Simulation summary

Compound, System, Theory, Remark, ε(0/-1) − E_VBM of bixbyite In₂O₃ [eV]
near-interfacial H_i defect in a heterostructure of a-Al₂O₃ on bixbyite In₂O₃(001), "d = 4.9 Å from interface 2 into a-Al₂O₃, bonding: 1 O (q = +1), 2 Al (q = -1)", TASK, one site in one model; a metastable level in HSE06; its depth differs with its charge; the same calculation in HSE06 missed its lab check, 1.63